DFT results

crystal & symmetry & case & theory & remark & result \\
\hline
TaNb3N4 & P-6m2 & Hf substituting for Nb, 1 in 9 & r²SCAN+rVV10 & doubtful & density of states within about 0.4 eV of the Fermi level 0.188 states/eV per atom \\
Pt$_{3}$Zn$_{3}$Sn$_{2}$ & No. 25 & - & PBEsol & - & density of states within about 0.4 eV of the Fermi level 0.311 states/eV per atom \\
dhcp Co & P63/mmc & Fe substituting for Co (site 2 of 2), 25% Fe & r2SCAN & - & density of states within about 0.4 eV of the Fermi level 0.855 states/eV per atom; spin polarisation near the Fermi level -69.60 %; net spin moment of the cell 7.948 μB; largest spin moment on one atom 2.761 μB \\
Ti$_{2}$WMoSi$_{4}$ & No. 25 & - & AM05 & - & density of states within about 0.4 eV of the Fermi level 0.442 states/eV per atom \\
IrCu & No. 187 & $\mathrm{H_{i}}$[0] center, 36 atoms per supercell & PBEsol & - & density of states within about 0.4 eV of the Fermi level 1.049 states/eV per atom \\
TaMoS2Se2 & P3m1 & neutral Se vacancy (next to 3 Ta), 24-atom cell & vdW-DF-cx & doubtful & density of states within about 0.4 eV of the Fermi level 0.226 states/eV per atom \\
AgZn2 & P63/mmc & Ga substituting for Zn (6-fold site), 12.5% Ga & PBEsol+SOC & doubtful: the k-mesh, or the interpolation on it, may be too coarse & density of states within about 0.4 eV of the Fermi level 0.188 states/eV per atom \\
Ca3Zr3Sn2C2 & P-4m2 & neutral Sn-on-Zr antisite (site 2 of 2), 30-atom cell & PBE & - & density of states within about 0.4 eV of the Fermi level 0.426 states/eV per atom \\
WMo$_{3}$ & No. 123 & $\mathrm{Nb_{W}}$ center, doped with 25% niobium and biaxially strained by +1.5% in the (001) plane & PBE & - & density of states within about 0.4 eV of the Fermi level 0.543 states/eV per atom \\
Ta5MoC6 & C2/m & - & PBEsol & - & density of states within about 0.4 eV of the Fermi level 0.346 states/eV per atom \\
WMoN2 & P-6m2 & O substituting for N, under +1% of biaxial strain in the (0001) plane, 25% O & r2SCAN & - & density of states within about 0.4 eV of the Fermi level 0.555 states/eV per atom \\
TiPt8 & I4/mmm & neutral Pt vacancy (next to 10 Pt and 2 Ti), 27-atom cell & PBE & - & density of states within about 0.4 eV of the Fermi level 0.812 states/eV per atom \\
TiSi & Cmmm & neutral Ti vacancy, 32-atom cell & r2SCAN & - & density of states within about 0.4 eV of the Fermi level 0.590 states/eV per atom \\
Ag5CuSn2 & Pmm2 & Ge substituting for Sn (site 1 of 2), 12.5% Ge & PW91 & doubtful & density of states within about 0.4 eV of the Fermi level 0.275 states/eV per atom \\
Ga$_{2}$AlN$_{2}$P & No. 156 & - & LDA & - & density of states within about 0.4 eV of the Fermi level 0.065 states/eV per atom \\
Ba$_{2}$CuHgS$_{4}$ & No. 123 & - & r²SCAN+D3(BJ) & doubtful & density of states within about 0.4 eV of the Fermi level 0.112 states/eV per atom \\
Ta$_{2}$NbN$_{3}$ & No. 174 & $\mathrm{V_{Ta}}$[0] center (6-fold site), 36 atoms per supercell & PBEsol & - & density of states within about 0.4 eV of the Fermi level 0.201 states/eV per atom \\
TiB & Pnma & Nb substituting for Ti, 1 in 16 & r²SCAN+SOC & - & density of states within about 0.4 eV of the Fermi level 0.467 states/eV per atom \\
Ti$_{2}$IrPdSi$_{4}$ & No. 6 & - & PBEsol & - & density of states within about 0.4 eV of the Fermi level 0.473 states/eV per atom \\
cubic PdSe$_{2}$ & - & $\mathrm{Co_{Pd}}$ center, 1 out of 8 & optB88-vdW & - & density of states within about 0.4 eV of the Fermi level 0.582 states/eV per atom \\
Ge$_{7}$C & No. 215 & - & PBE+SOC & - & density of states within about 0.4 eV of the Fermi level 0.127 states/eV per atom \\
ZrTaIr2Si2 & Pmn21 & neutral Ir-on-Zr antisite, 24-atom cell & PBE & - & density of states within about 0.4 eV of the Fermi level 0.482 states/eV per atom \\
Al$_{7}$Mo & No. 200 & $\mathrm{C_{i}}$[0] center, 32 atoms per supercell & PBE & - & density of states within about 0.4 eV of the Fermi level 0.256 states/eV per atom \\
LiZn2Mn3O8 & R3m & - & PBE & - & density of states within about 0.4 eV of the Fermi level 0.244 states/eV per atom; spin polarisation near the Fermi level -77.00 %; largest spin moment on one atom 2.449 μB \\